We ran DFT (LDA) on the (11-20) surface of SnGe (R-3m) (4.3 Å film, hydrogen-capped) and found that its electron affinity χ is 3.69 eV.

We ran DFT-PBEsol on a (11-20)-oriented film of Na2HCl (slab thickness ca. 7 Å, Miller indices {110} in the underlying cubic lattice, I substitution at the outermost Cl positions) and found that its electron affinity χ is 1.97 eV.

When an atomically thin sheet of ScSbSeTe2 (Cm) (number of layers: 1) is calculated with DFT (LDA), the electron affinity χ is 4.82 eV.

When a (010)-oriented surface of LiLa2TaO6 (P2_1/c) (5.8 Å thick layer) is calculated with vdW-DF-cx, the electron affinity χ is 1.48 eV.